Calculated properties

Q: What does GGA-PBEsol give for CuMo₉NiPt in P4mm (+0.8% biaxial strain in the (001) plane)?
A: The cell volume per atom is 14.6 Å3/atom.